Computed values

At the DFT-HSE06 level, a Zr atom (bonded to 7 O at 1.99 to 2.60 Å; 2.4 Å from the defect's centre; 3.9 Å into the orthorhombic Hf0.5Zr0.5O2 from the interface) at an O vacancy (charge +2; 1.8 Å into the orthorhombic Hf0.5Zr0.5O2 from the interface) in a stack of (100)-oriented orthorhombic Hf0.5Zr0.5O2 on amorphous SiO2 (remark: one small model of the interface; the alloy is an ordered stand-in) shows a net charge on Zr from ground-state IAO population analysis of 1.57 e.